Calculated properties

| Crystal | Case | Theory | Remark | Result |
|---|---|---|---|---|
| Ni_Si in CoSi₂(111) (Si-terminated, top-plane site) | Ni relaxes off the site | BEEF-vdW on rescaled rev-vdW-DF2 geometries | the same calculation in rev-vdW-DF2 missed its lab check on pure metals; the thin clean slab is slightly more stable with its upper planes slid | formation energy of substitutional Ni with respect to elemental solid Si and ferromagnetic bulk Ni 0.18 eV; energy of the impurity at this site relative to the same kind of site 6.1 Å deep (negative means more stable here) -0.47 eV |
| one S-for-Si substitution 0.4 Å deep in TaSi₂(10-12) with Si termination | - | BEEF-vdW on rescaled rev-vdW-DF2 geometries | the same calculation in rev-vdW-DF2 missed its lab check on pure metals | formation energy of substitutional S on the Si site relative to H₂S(g) − H₂(g) and Si(s) -1.11 eV; energy of the impurity at this site relative to the same kind of site 4.2 Å deep (negative means more stable here) -2.02 eV |
| Ni_Si in TiSi₂(111) (C54 phase, Si termination, depth 0.6 Å) | axes a < b < c, Ni relaxes off the site | BEEF-vdW on rescaled rev-vdW-DF2 geometries | the same calculation in rev-vdW-DF2 missed its lab check on pure metals; the clean surface is partly reconstructed | formation energy of substitutional Ni with respect to elemental solid Si and ferromagnetic bulk Ni 0.38 eV; energy of the impurity at this site relative to the same kind of site 4.4 Å deep (negative means more stable here) -0.30 eV |
| RuAl(110) slab with one As atom substituted at the Al site 2.1 Å below its Al/Ru-terminated surface | - | rev-vdW-DF2 | this method missed its lab check on pure metals | substitution energy E_sub with AsH₃ gas minus 3/2 H₂ as the As reservoir and solid Al as the Al reservoir -0.18 eV; energy of the impurity at this site relative to the same kind of site 4.2 Å deep (negative means more stable here) 0.03 eV |
| one F-for-Si substitution 1.9 Å deep in PtSi(011) with Si termination | axes b < a < c | r²SCAN+rVV10 on rescaled rev-vdW-DF2 geometries | the same calculation in rev-vdW-DF2 missed its lab check on pure metals; metastable, as a structure with a displaced host atom lies over 1 eV lower | E_f(F_Si) vs. HF(g) − 0.5 H₂(g) and solid Si 2.90 eV; energy of the impurity at this site relative to the same kind of site 5.1 Å deep (negative means more stable here) 0.65 eV |
| Al in place of one Ni atom 1.6 Å below the Ni/Si-terminated NiSi(010) surface | axes b < a < c | BEEF-vdW on rescaled rev-vdW-DF2 geometries | the same calculation in rev-vdW-DF2 missed its lab check on pure metals; metastable, as a structure with a displaced host atom lies lower | Al-on-Ni substitutional formation energy E_form with chemical potentials from the elemental solids (Ni ferromagnetic) 1.43 eV; energy of the impurity at this site relative to the same kind of site 5.0 Å deep (negative means more stable here) -0.44 eV |
| As_Si in Mo₃Si(110) (Si-terminated, top-plane site) | - | BEEF-vdW on rescaled rev-vdW-DF2 geometries | the same calculation in rev-vdW-DF2 missed its lab check on pure metals | substitution energy E_sub with AsH₃ gas minus 3/2 H₂ as the As reservoir and solid Si as the Si reservoir -1.39 eV; energy of the impurity at this site relative to the same kind of site 3.2 Å deep (negative means more stable here) -1.84 eV |
| substitutional Zn at the Mo site 3.1 Å below the Si-terminated (112) surface of tetragonal MoSi₂ | - | RPBE on rescaled rev-vdW-DF2 geometries | the same calculation in rev-vdW-DF2 missed its lab check on pure metals | substitutional energy of Zn at the Mo site (μ_Zn and μ_Mo from the pure solids) 2.92 eV; energy of the impurity at this site relative to the same kind of site 5.0 Å deep (negative means more stable here) -0.43 eV |
| Pd on Ta's site in amorphous Ta36Si14N50 | mean over sites | r2SCAN | not checked against measurements; a learned potential made the glass; the glass settled further at some sites; only 1 site gave a value | substitutional formation energy referenced to bulk Pd and bulk Ta 1.22 eV |
| NiAl(110) slab with one Mg atom substituted at the Al site 2.1 Å below its Al/Ni-terminated surface | - | RPBE on rescaled rev-vdW-DF2 geometries | the same calculation in rev-vdW-DF2 missed its lab check on pure metals | substitutional energy of Mg at the Al site (μ_Mg and μ_Al from the pure solids) 0.99 eV; energy of the impurity at this site relative to the same kind of site 4.2 Å deep (negative means more stable here) 0.11 eV |
| Ta(110) with one Ta atom 2.2 Å below the surface replaced by Sb | - | RPBE on rescaled rev-vdW-DF2 geometries | the same calculation in rev-vdW-DF2 missed its lab check on pure metals | substitution energy E_sub with SbH₃ gas minus 3/2 H₂ as the Sb reservoir and solid Ta as the Ta reservoir -0.60 eV; energy of the impurity at this site relative to the same kind of site 4.6 Å deep (negative means more stable here) 0.54 eV |
| substitutional S at a top-layer Al site of the Al/Ir-terminated IrAl(110) surface | S relaxes off the site | r²SCAN+rVV10 on rescaled rev-vdW-DF2 geometries | the same calculation in rev-vdW-DF2 missed its lab check on pure metals | formation energy of substitutional S on the Al site relative to H₂S(g) − H₂(g) and Al(s) 1.36 eV; energy of the impurity at this site relative to the same kind of site 4.4 Å deep (negative means more stable here) -3.50 eV |
| Ru(10-10) with one Ru atom 4.6 Å below the surface replaced by I | - | BEEF-vdW on rescaled rev-vdW-DF2 geometries | the same calculation in rev-vdW-DF2 missed its lab check on pure metals | E_f(I_Ru) vs. HI(g) − 0.5 H₂(g) and solid Ru 3.73 eV |
| O in place of one Rh atom 1.2 Å below the Rh(110) surface | O relaxes off the site | rev-vdW-DF2 | this method missed its lab check on pure metals; metastable, as the impurity lies lower away from the site | formation energy of substitutional O on the Rh site relative to H₂O(g) − H₂(g) and Rh(s) 1.64 eV; energy of the impurity at this site relative to the same kind of site 5.2 Å deep (negative means more stable here) -1.83 eV |
| Hf replacing one Ni atom at a depth of 0.7 Å in Ni-terminated δ-Ni₂Si(100) | axes b < a < c | BEEF-vdW on rescaled rev-vdW-DF2 geometries | the same calculation in rev-vdW-DF2 missed its lab check on pure metals; the clean slab may be magnetic | Hf-on-Ni substitutional formation energy E_form with chemical potentials from the elemental solids (Ni ferromagnetic) 0.67 eV |
| Mo_Al in Al₃Ta(110) (Al-terminated, top-plane site) | - | RPBE on rescaled rev-vdW-DF2 geometries | the same calculation in rev-vdW-DF2 missed its lab check on pure metals | substitutional energy of Mo at the Al site (μ_Mo and μ_Al from the pure solids) 1.95 eV; energy of the impurity at this site relative to the same kind of site 5.3 Å deep (negative means more stable here) 0.44 eV |
| substitutional F at the Si site 0.6 Å below the Co/Si-terminated CoSi(100) surface | F relaxes off the site | rev-vdW-DF2 | this method missed its lab check on pure metals; the clean slab may be magnetic; metastable, as the impurity lies lower away from the site | E_f(F_Si) vs. HF(g) − 0.5 H₂(g) and solid Si 1.92 eV |
| Ta substituting for one Ni atom at a depth of 0.7 Å in Si-terminated NiSi₂(111) | - | RPBE on rescaled rev-vdW-DF2 geometries | the same calculation in rev-vdW-DF2 missed its lab check on pure metals | Ta-on-Ni substitutional formation energy E_form with chemical potentials from the elemental solids (Ni ferromagnetic) 1.72 eV |
| Al(111) with one top-layer Al atom replaced by Mo | - | BEEF-vdW on rescaled rev-vdW-DF2 geometries | the same calculation in rev-vdW-DF2 missed its lab check on pure metals | substitutional energy of Mo at the Al site (μ_Mo and μ_Al from the pure solids) -0.23 eV; energy of the impurity at this site relative to the same kind of site 4.7 Å deep (negative means more stable here) 0.73 eV |
| Cu(110) with one Cu atom 1.2 Å below the surface replaced by Ta | - | r²SCAN+rVV10 on rescaled rev-vdW-DF2 geometries | the same calculation in rev-vdW-DF2 missed its lab check on pure metals | substitutional energy of Ta at the Cu site (μ_Ta and μ_Cu from the pure solids) 1.20 eV; energy of the impurity at this site relative to the same kind of site 3.7 Å deep (negative means more stable here) -0.14 eV |
| substitutional Ti at the Sc site 2.6 Å below the Al/Sc-terminated Al₃Sc(111) surface | - | r²SCAN+rVV10 on rescaled rev-vdW-DF2 geometries | the same calculation in rev-vdW-DF2 missed its lab check on pure metals | substitutional energy of Ti at the Sc site (μ_Ti and μ_Sc from the pure solids) 0.21 eV; energy of the impurity at this site relative to the same kind of site 4.9 Å deep (negative means more stable here) -0.05 eV |
| W(110) with one W atom 4.4 Å below the surface replaced by Hf | - | rev-vdW-DF2 | this method missed its lab check on pure metals | substitutional energy of Hf at the W site (μ_Hf and μ_W from the pure solids) -0.33 eV |
| Mo(100) with one Mo atom 1.4 Å below the surface replaced by F | F relaxes off the site | r²SCAN+rVV10 on rescaled rev-vdW-DF2 geometries | the same calculation in rev-vdW-DF2 missed its lab check on pure metals; metastable, as a structure with a displaced host atom lies over 1 eV lower | E_f(F_Mo) vs. HF(g) − 0.5 H₂(g) and solid Mo 3.39 eV; energy of the impurity at this site relative to the same kind of site 4.6 Å deep (negative means more stable here) -0.75 eV |
| Cu in place of one Si atom in the top plane of the Ru/Si-terminated CsCl-type RuSi(110) surface | - | RPBE on rescaled rev-vdW-DF2 geometries | the same calculation in rev-vdW-DF2 missed its lab check on pure metals | substitutional energy of Cu at the Si site (μ_Cu and μ_Si from the pure solids) 1.28 eV; energy of the impurity at this site relative to the same kind of site 4.2 Å deep (negative means more stable here) -0.11 eV |